First-principles data

With ωB97M-V/C-PCM//B3LYP-D4, we obtain for Ga-O bond breaking by H3PO4(aq) in Ga2O3 modeled as a GaF2(H2O)-OGa(OH)2(H2O) cluster (3 additional explicit water molecules, 1 M etchant, alternative to the lowest pathway found, incoming group binds to the metal first) (remark: this method missed its lab check; the metal has fewer neighbors than in many solids, so may react far more easily than its film; the metal may hold too few waters; ωB97M-V's barriers on metals are below measured ones; forms with a further bridge, which can be much lower, were left out) a Gibbs free energy of activation ΔG‡ at 25 °C for the greatest climb from the reactants or any previously reached minimum of 51.6 kJ/mol. With HSE06 (relaxed in HSE06), we obtain for fluorine substituting for oxygen in amorphous indium gallium zinc oxide (In:Ga:Zn = 1:1:4) (oxygen position formerly bound to one gallium (1.82 Å) and two zinc atoms (1.90, 1.94 Å)) (remark: a learned potential made the glass; not checked against measurements; one site in one model; one of its charges may have a lower form) an E_c − ε(+1/-1) of -0.44 eV.